Calculated properties

Q: What does DFT-r2SCAN give for a Ga dangling bond (backed by three N) near the interface of SiO2 on the polar faces of Al0.25Ga0.75N (0.6 Å into the Al0.25Ga0.75N from interface 1, the metal face, (0001), of Al0.25Ga0.75N against SiO2, total charge 0, reaction: Ga• + HF → Ga-F + H) (remark: one path at one site in one model; not checked against measurements)?
A: The asymptotic reaction energy (separated reactants to separated products) is 0.50 eV.

Task: estimate the HISS result for an unsaturated Si bond (back bonds to two Si and one O) near SiO2/Si(001), model 3 (0.7 Å into the Si from interface 2, total charge 0, reaction: Si• + H2 → Si-H + H) (remark: one path at one site in one model; the same calculation in HSE06 missed its lab check).
Answer: asymptotic reaction energy (separated reactants to separated products) 1.13 eV

Task: estimate the DFT-HSE06 result for the •Ge≡Ge3 defect near the Al2O3/Ge(001) interface (0.6 Å into the Ge from interface 2, the lower (001) face of Ge against Al2O3, total charge 0, reaction: Ge• + H2 → Ge-H + H) (remark: one path at one site in one model; an end point may not be fully relaxed; not checked against measurements).
Answer: asymptotic reaction energy (separated reactants to separated products) 1.55 eV

Task: estimate the DFT-HSE06 result for a threefold-coordinated Ga atom with one dangling bond and three N neighbours, near the interface between SiO2 and the polar faces of GaN (0.7 Å into the GaN from interface 1, the Ga face, (0001), of GaN against SiO2, total charge 0, reaction: Ga• + H2 → Ga-H + H) (remark: one path at one site in one model; an end point may not be fully relaxed; not checked against measurements).
Answer: asymptotic reaction energy (separated reactants to separated products) 1.24 eV

Task: estimate the RPBE result for an N dangling bond (backed by two Si) near the interface of Si3N4 on the polar faces of GaN (5.5 Å into the amorphous Si3N4 from interface 1, the Ga face, (0001), of GaN against Si3N4, total charge 0, reaction: N• + H2 → N-H + H) (remark: one path at one site in one model; not checked against measurements).
Answer: asymptotic reaction energy (separated reactants to separated products) 0.25 eV

Q: What does DFT-HSE06 give for a Ge dangling bond backed by two Si and one Ge near the interface of SiO2 on relaxed Si0.25Ge0.75(001) (0.9 Å into the Si0.25Ge0.75 from interface 1, total charge 0, reaction: Ge• + H2 → Ge-H + H) (remark: one path at one site in one model; this method missed its lab check)?
A: The asymptotic reaction energy (separated reactants to separated products) is 1.28 eV.

Q: What does DFT-r2SCAN give for a threefold-coordinated Ga with a dangling bond, bonded to two As and one O, near the interface of Al2O3 on the cation-terminated In0.5Ga0.5As(001) surface (0.5 Å into the In0.5Ga0.5As from interface 1, the upper cation-terminated (001) face of In0.5Ga0.5As against Al2O3, total charge 0, reaction: Ga• + HCl → Ga-Cl + H) (remark: one path at one site in one model; an end point may not be fully relaxed; not checked against measurements)?
A: The asymptotic reaction energy (separated reactants to separated products) is 0.51 eV.

Q: What does DFT-HSE06 give for a dangling bond of C3≡Si• type near the Al2O3/4H-SiC(0001) interface (0.8 Å into the 4H-SiC from interface 1, the Si face, (0001), of 4H-SiC against Al2O3, total charge 0, reaction: Si• + HCl → Si-Cl + H) (remark: one path at one site in one model; not checked against measurements)?
A: The asymptotic reaction energy (separated reactants to separated products) is 0.31 eV.

Task: estimate the RPBE result for a Ga dangling bond with two As and one O back-bond near the Al2O3/Ga-terminated GaAs(001) interface (0.5 Å into the GaAs from interface 2, the lower cation-terminated (001) face of GaAs against Al2O3, total charge 0, reaction: Ga• + HCl → Ga-Cl + H) (remark: one path at one site in one model; an end point may not be fully relaxed; may include a change elsewhere in the stack; not checked against measurements).
Answer: asymptotic reaction energy (separated reactants to separated products) 1.61 eV

Q: What does HISS give for trivalent Si center back-bonded to two Si atoms and one O atom near the interface of Si(001)/SiO2/HfO2 (0.6 Å into the Si from interface 1, the upper (001) face of Si against SiO2, total charge 0, reaction: Si• + HF → Si-F + H) (remark: one path at one site in one model; not checked against measurements)?
A: The asymptotic reaction energy (separated reactants to separated products) is -0.14 eV.

Q: What does r²SCAN+rVV10 give for a Si dangling bond (backed by three Si, a centre of the Pb family) near the interface of Si2N2O on a Si(001) substrate (0.8 Å into the Si from interface 1, total charge 0, reaction: Si• + HF → Si-F + H) (remark: one path at one site in one model; an end point may not be fully relaxed; not checked against measurements)?
A: The asymptotic reaction energy (separated reactants to separated products) is 0.39 eV.

Q: What does LC-ωPBE give for a C dangling bond (backed by three Si, a C adatom over a second-layer C) near the interface of SiO2 on the polar faces of 4H-SiC (model 2) (0.5 Å into the amorphous SiO2 from interface 1, the Si face, (0001), of 4H-SiC against SiO2, total charge 0, reaction: C• + H2 → C-H + H) (remark: one path at one site in one model; the same calculation in HSE06 missed its lab check)?
A: The asymptotic reaction energy (separated reactants to separated products) is -0.21 eV.

Task: estimate the LC-ωPBE result for a Ge dangling bond backed by two Si and one Ge near the interface of SiO2 on relaxed Si0.75Ge0.25(001) (0.9 Å into the Si0.75Ge0.25 from interface 1, total charge 0, reaction: Ge• + HCl → Ge-Cl + H) (remark: one path at one site in one model; an end point may not be fully relaxed; not checked against measurements).
Answer: asymptotic reaction energy (separated reactants to separated products) 1.13 eV

Q: What does HISS give for a Si dangling bond (Si₂Ge back-bonds) near the interface of HfO2/SiO2 with Si0.75Ge0.25(001) strained to the Si lattice (0.4 Å into the Si0.75Ge0.25 from interface 1, the upper (001) face of Si0.75Ge0.25 against SiO2, total charge 0, reaction: Si• + HCl → Si-Cl + H) (remark: one path at one site in one model; an end point may not be fully relaxed; not checked against measurements)?
A: The asymptotic reaction energy (separated reactants to separated products) is 0.41 eV.

Q: What does DFT-r2SCAN give for a Si dangling bond (backed by three Si) near the interface of Al2O3 on Si(001) (0.5 Å into the Si from interface 2, the lower (001) face of Si against Al2O3, total charge 0, reaction: Si• + HCl → Si-Cl + H) (remark: one path at one site in one model; not checked against measurements)?
A: The asymptotic reaction energy (separated reactants to separated products) is 0.40 eV.

Q: What does r²SCAN+rVV10 give for a Ge dangling bond backed by two Si and one Ge near the interface of SiO2 on relaxed Si0.5Ge0.5(001) (1.4 Å into the Si0.5Ge0.5 from interface 1, total charge 0, reaction: Ge• + HF → Ge-F + H) (remark: one path at one site in one model; not checked against measurements)?
A: The asymptotic reaction energy (separated reactants to separated products) is 1.20 eV.